Calculated properties

| Formula | Space group | System | Functional | Remark | Surface energy σ [J m⁻²] |
|---|---|---|---|---|---|
| Ni2Si3Zr3 | P-62m, no. 189 | (30-32) slab, spin-restricted | r²SCAN | - | 1.78 |
| CoFe5Sc3 | P-3m1, no. 164 | (10-12) slab | r²SCAN | - | 2.24 |
| Bi2NiO4 | P4/ncc, no. 130 | (111) slab, spin-restricted | r²SCAN | - | 0.68 |
| KO12RbTa2Te2 | Imm2, no. 44 | (101) slab | r²SCAN | may be polar | 1.22 |
| MgAl4As4Te | Cmc21 | (310) surface | r2SCAN+rVV10 | - | 0.78 |
| Ag7AlHg4MoSe8Sn3Te8 | P1, no. 1 | (010) slab | r2SCAN+rVV10 | perhaps lowered by a distortion | 0.36 |
| Bi3FIKO3S | P21/m, no. 11 | (102) slab | r2SCAN+rVV10 | - | 0.57 |
| Sr3In2Ge3O12 | Ia-3d | (211) surface | r2SCAN+rVV10 | may be polar | 1.85 |
| WC-type molybdenum mononitride | - | (10-11) slab | r²SCAN | - | 1.79 |
| NiPt6Sc | Fm-3m, no. 225 | (211) slab | r²SCAN | - | 1.93 |
| N2ThTi | Pnma, no. 62 | (111) slab | r²SCAN | - | 1.67 |
| N2NbZr | P4/nmm, no. 129 | (111) slab | r²SCAN | - | 1.66 |